First-principles data

[ωB97M-V/SMD//B3LYP-D4] the fifth transition state in the aqueous cleavage of the Si-Ge bond of SiF3-Ge(GeH3)3 (a cluster model of SiGe) by OH⁻, 3 further explicit waters, etchant at 1 mol/L, associative path; at this point: H transfer: charge of the central Si in Knizia's intrinsic atomic orbital scheme = 2.00 e, q_IAO(leaving Ge) = -0.30 e
[LAK on r²SCAN geometries] amorphous In-Ga-Zn oxide (In:Ga:Zn = 1:3:6), O atom (bonded to 2 Ga and 1 Zn; 3.61 Å from the defect) at interstitial H (charge +1; as a hydroxyl; nearest metals Zn at 2.5 Å, Ga at 2.7 Å, In at 2.8 Å, Zn at 3.0 Å and Zn at 3.1 Å) (remark: such values missed their lab check; a learned potential made the glass): nuclear quadrupole coupling constant C_Q of ¹⁷O = 5.52 MHz
[r²SCAN on HSE06 geometries] monoclinic HfO2 [P21/c], Nb on Hf's site next to interstitial O, charge -2, spin 1/2, about C1 symmetry, nucleus: Nb with 8 O at 2.03 to 2.37 Å, part of the defect and with the most spin (remark: transition-metal guests' couplings missed their lab check; much of the isotropic part may be the PAW potential's error; the PAW potential put a test molecule's isotropic part far off; the orbital term is left out, and may be large; in a test radical the isotropic part was over 25% off the all-electron value): A_iso(⁹³Nb) = -258 MHz
[PBEsol + Landauer transport] Ru substituting for Si at the (011) twin boundary in MnP-type NiSi, 3.01 solute atoms per nm² (remark: the same calculation in r2SCAN missed its lab check on pure metals' clean boundaries; the solute changed the boundary's structure; may not be converged): segregation-induced change in GB specific resistance = 0.77 fΩ m², resistance-area product = 2.55 fΩ m², average electron reflection coefficient = 59.2 %, conductance per area from the Landauer formula = 0.2325 ×10¹⁵ S/m²
[ωB97X-D3(BJ)] gaseous Ti(NHtBu)(OMe)3⁺, doublet, cation of: (tert-butylamido)trimethoxotitanium: Hirshfeld charge of the titanium atom = 0.69 e, Hirshfeld charge on the t-butylamido ligand = 0.47 e, Hirshfeld charge on each methoxy ligand = -0.05 e, unpaired spin population on titanium from Hirshfeld analysis = 0.01, Hirshfeld α−β population summed over the NHtBu ligand = 0.94, Hirshfeld spin population of each OMe group = 0.02
[GGA-PBEsol] Ga diffusion in Rh (bulk) (remark: the same calculation in r2SCAN missed its lab check): Qd, including any defect formation = 3.71 eV
[r²SCAN ΔSCF on r²SCAN+rVV10 geometries] a-Al2O3 (7.2 OH/nm²), O atom (in a molecule with no bond to the surface; bonded to C; one of 3 alike) of intact adsorbed tricarbonyl(1,3-cyclohexadiene)ruthenium, surface concentration Γ = 0.90 nm⁻² (remark: not checked against measurements; one small patch, and a learned potential made the glass; the surface is metastable, as it has a lower form): core-level O 1s binding-energy shift (relative to O bonded to C in gaseous Ru(chd)(CO)3) = -0.25 eV, initial-state part of the O 1s shift (relative to O bonded to C in gaseous Ru(chd)(CO)3) = 0.58 eV, final-state (screening) part of the O 1s shift (relative to O bonded to C in gaseous Ru(chd)(CO)3) = -0.83 eV
[r2SCAN meta-GGA] amorphous gallium-zinc oxide (1:1 Ga:Zn), O atom (bonded to 1 Ga and 3 Zn; 3.30 Å from the defect) at an O vacancy holding one H (charge -1; as H on metal; the missing O was bonded to 1 Ga and 2 Zn; nearest metals Zn at 1.5 Å, Zn at 2.1 Å, Ga at 2.7 Å, Ga at 2.9 Å and Ga at 3.4 Å) (remark: not checked against measurements; a learned potential made the glass; metals trap two of the electrons; without the cell's charged background, about 0.2 eV higher per unit of positive charge; with the core hole its sign may differ): O 1s XPS binding energy shift (initial-state approximation) referenced to the mean of all O sites in the defect-free film = 0.12 eV, initial-state ΔBE(O 1s) vs. the same atom without the defect = 0.17 eV